* CrPS3 (C2/m), double counting: following, kelvin: 600: PBEsol+DMFT at 600 K magnetic-ion contribution to the states at the poorer edge of that gap 55 %
* Ca3Fe2O5Cl2 (I4/mmm), double counting: following, kelvin: 600: PBEsol+DMFT at 600 K magnetic-ion contribution to the states at the poorer edge of that gap 52 %
* delafossite silver iron oxide (R-3m), double counting: following, kelvin: 600: PBEsol+DMFT at 600 K magnetic-ion contribution to the states at the poorer edge of that gap 6 %
* Na2MnTcO4 (P2/m), double counting: following, kelvin: 600: PBEsol+DMFT at 600 K magnetic-ion contribution to the states at the poorer edge of that gap 64 %
* CsFeMo2O8 (P-3m1): PBEsol+DMFT at 600 K magnetic-ion contribution to the states at the poorer edge of that gap 4 %
* MnZrBr6 (P-31c): PBEsol+DMFT at 600 K magnetic-ion contribution to the states at the poorer edge of that gap 0.0 %
* K2RhS2 (Immm), double counting: following, kelvin: 600: PBEsol+DMFT at 600 K magnetic-ion contribution to the states at the poorer edge of that gap 0.0 %
* Sr3Fe2O4Cl2 (I4/mmm): PBEsol+DMFT at 600 K magnetic-ion contribution to the states at the poorer edge of that gap 77 %